RbNaPb2As2 [P3m1], (11-20) surface, 10.7 Å film by r2SCAN+rVV10 (remark: doubtful: it includes the strain energy of another functional's geometry) -> surface energy γ 0.52 J/m2
tetragonal double perovskite strontium zinc tungstate, (100) surface, d_slab = 8.3 Å by PET-OMat-S+D3(BJ) (machine-learned potential) -> surface energy γ 1.38 J/m2